First-principles data

Within r2SCAN, Gd10Lu3Sc3O24 (gadolinium lutetium scandium oxide) (R3, no. 146) is found to have a density of 7.43 g/cm³, an energy relative to competing phases of 31 meV per atom and a cohesive energy (E_coh) of 7.08 eV atom⁻¹.